Computed values

| compound | system | method | remark | overall reaction energy per atom removed [eV] |
|---|---|---|---|---|
| fluorinated (-111)-oriented slab of monoclinic HfO₂ with 18.3 × 10¹⁴ fluorine atoms per cm² | reaction Hf* + 4 F* + 3 Ga(NMe2)3(g) → Hf vacancy + HfF(NMe2)3(g) + 3 GaF(NMe2)2(g) at a top Hf atom (originally bonded to 6 F; already out on the surface, 6.3 Å from its lattice site), rebuilt surface, 1.31 nm² simulation cell | RPBE//r2SCAN+rVV10 | r2SCAN+rVV10 missed its lab check on which materials etch; the last uptake includes an O atom's return to its site; the surface has many rebuilt forms, and lower ones may exist; the surface is metastable, as it has a lower form | 1.93 |